an added In atom in a-La₂Si₂O₇ (total cell charge +3, mean over cells of the lowest-energy site) was studied in r2SCAN meta-GGA (remark: this method missed its lab check; a learned potential made the glass), where its minimum interatomic distance to In equals 2.04 Å.